Simulation summary

Q: What does r2SCAN+rVV10//rev-vdW-DF2 give for SiHCl3* → SiHCl2* + Cl* on Rh(211) (remark: not checked against measurements; the slab's lower magnetic state isn't used)?
A: The ΔE of reaction with adsorbates at infinite separation is -2.15 eV.

Q: What does RPBE//rev-vdW-DF2 give for the reaction Ni(CO)* → Ni* + CO* on Ni-terminated δ-Ni2Si(100) (axes b < a < c) (remark: this method puts whole depositions too far uphill)?
A: The ΔE of reaction with adsorbates at infinite separation is 0.02 eV.

Task: estimate the ωB97M-V//r2SCAN+rVV10 result for the reaction C4H4N* + H2O → pyrrole + OH* at a full inhibitor layer of pyrrole (bound by pyrrole + OH* → C4H4N* + H2O; 3.3 per nm²) on a-HfO2 slab with 6.7 surface OH per nm² (lateral cell area: 1.19 nm²) (remark: r2SCAN+rVV10 missed its lab check on layers' densities and losses; one patch of a glass that a learned potential made).
Answer: ΔE_rxn (separated reactants → adsorbed products) -1.17 eV, reaction energy from the separated reactants to the separated products -0.19 eV and byproduct desorption energy, E_des 0.98 eV

Q: What does ωB97M-V//r2SCAN+rVV10 give for the reaction SiH2(g) + H* → SiH3* (insertion in a surface bond) at a surface Si atom on H-covered 4H-SiC(0001) (0.98 nm² cell) (remark: not checked against measurements; a structure isn't fully relaxed)?
A: The overall reaction energy, from the separated reactants to the product is -0.73 eV.